Computed values

compound & symmetry & system & theory & atomic volume [Å^3/atom] \\
\hline
Y$_2$PTe$_2$S & P$\bar{3}$m1 & - & MACE-MPA-0 (machine-learned potential) & 24.7 \\
AgLaO$_2$ & P6$_3$/mmc & - & PBE+D3 & 19.7 \\
PbZnZr$_2$O$_6$ & P4/mmm & - & PBEsol & 13.9 \\
Hf$_3$ZrO$_8$ & Amm2 & +0.75% equibiaxial strain in (010) & PBEsol & 11.0 \\
W$_3$MoS$_6$Te$_2$ & Pm & +0.75% equibiaxial strain in (001) & PET-OMAD-S+D3(BJ) (machine-learned potential) & 18.5 \\
In$_4$GaBi$_5$ & I$\bar{4}$m2 & - & LDA & 35.4 \\
BiSbTe$_3$ & P2$_1$/m & - & PBE+D3(BJ) & 32.6 \\
YLuO$_3$ & P6$_3$/mmc & - & PBEsol & 14.4 \\